Computed values

* Nb(110) with its terrace covered by 0.8 F per nm², etch step *NbF3 + *F → NbF4(g) (the Nb is an adatom, and takes F from the terrace), simulation cell with a 1.23 nm² cross-section parallel to the surface: r2SCAN+rVV10 Nb-F separation at the saddle point (bond formed in the reaction) 2.56 angstrom, length of the shortest of 3 scissile Nb-F bonds in the transition-state geometry 2.26 angstrom, Nb–F separation at the saddle point (longest of 3 bonds broken in the reaction) 4.24 angstrom, ω_imag at the TS, lower bound on its absolute value 124 1/cm